Calculated properties

| Crystal | System | Functional | Remark | Weakening of adsorption relative to the clean surface (positive if weaker) [eV] |
|---|---|---|---|---|
| H2O on Ru(0001) precovered with C(CH2)3 (trimethylenemethane) at 2.9 per nm² | 1.02 nm² cell, tmm: trimethylenemethane | optB88-vdW//rev-vdW-DF2 | the same calculation in rev-vdW-DF2 missed its lab check on clean surfaces; it binds differently on the clean surface | 0.38 |
| H2O2 on acac-precovered Ir(111) (3.1 acac/nm²) | 1.61 nm² cell, acac: acetylacetonate | RPBE//rev-vdW-DF2 | the same calculation in rev-vdW-DF2 missed its lab check on clean surfaces; the layer has a lower arrangement that the search missed; the search may have missed a lower arrangement of the layer; the clean surface's cell may differ in width; it binds differently on the clean surface | 0.12 |